DFT results

Cu$_{2}$ZnCrO$_{4}$ (No. 20)
functional: PBE+U
volume: 13.9 Å³ per atom